Calculated properties

1. thermal-mode ALD Mo on Mo(110) (precursor: MoF5, co-reactant: CH3CH2OH), doses: 10 Pa for 2 s then 100 Pa for 10 s, with 5 s purges: a mean-field microkinetic model on r2SCAN+rVV10//rev-vdW-DF2 (worse than guessing on published processes) (remark: this model missed its lab check; unlimited, CVD-like growth from an endless supply of gas, with solid C favoured; not yet steady; may be a numerical spike; the outcome rests on a by-product's vapour pressure, which is very unsure) net Mo growth per cycle (200 °C) 0.54 atoms/nm²